DFT results

bare W(110), reaction [C2H3O2]* + AlMe3 → Me* + [C2H3O2]AlMe2* (AlMe3 = trimethylaluminium) at a full inhibitor layer of acetic acid (bound by AcOH → C2H3O2* + ½ H2; 7.4 per nm²), 1.48 nm² cell; rev-vdW-DF2//r2SCAN+rVV10 (remark: not checked against measurements; the top may be a constrained point on the way into the layer); transition-state energy (relative to the separated reactants): 1.62 eV
a-HfO2 (6.7 OH/nm²), reaction O-H* + Hf(MeCp)2Me2 → O-Hf(MeCp)Me2* + MeCpH (Hf(MeCp)2Me2 = dimethylbis(methylcyclopentadienyl)hafnium) at a full inhibitor layer of butanethiol (bound by BuSH + OH* → C4H9S* + H2O; 3.3 per nm²), less one molecule per cell,, simulation cell cross-section 1.19 nm²; HSE06-D3(BJ)//r2SCAN+rVV10 (remark: not checked against measurements; an unconfirmed saddle; one patch of a glass that a learned potential made); transition-state energy (relative to the separated reactants): 0.36 eV; activation barrier (from the adsorbed state): 1.35 eV; shift of the transition-state energy by the inhibitor (inhibited less uninhibited surface, each at its best site): 0.52 eV
methylated a-SiO2 (SiOCH model) with 2.8 Si-CH3 and 1.4 OH per nm², reaction [C2H3O2]* + Hf(NMe2)4 → NMe2* + [C2H3O2]Hf(NMe2)3 (Hf(NMe2)4 = tetrakis(dimethylamido)hafnium) at a full inhibitor layer of acetic acid (bound by AcOH + OH* → C2H3O2* + H2O; 0.7 per nm²), simulation cell cross-section 1.45 nm²; HSE06-D3(BJ)//r2SCAN+rVV10 (remark: not checked against measurements; a higher saddle may lie on the way; an unconfirmed saddle; one patch of a glass that a learned potential made; the slab may have a lower form); transition-state energy (relative to the separated reactants): 0.33 eV; activation barrier (from the adsorbed state): 1.26 eV
a-Al2O3 (7.2 OH/nm²), reaction [C5H7O2]* + Ru(tmm)(CO)3 → [C5H7O2]Ru(tmm)(CO)2* + CO (Ru(tmm)(CO)3 = tricarbonyl(trimethylenemethane)ruthenium) at a full inhibitor layer of acetylacetone (enol) (bound by Hacac + OH* → C5H7O2* + H2O; 3.6 per nm²), simulation cell cross-section 1.11 nm²; HSE06-D3(BJ)//r2SCAN+rVV10 (remark: not checked against measurements; an unconfirmed saddle; one patch of a glass that a learned potential made; the slab has a lower form); transition-state energy (relative to the separated reactants): 1.33 eV; activation barrier (from the adsorbed state): 1.91 eV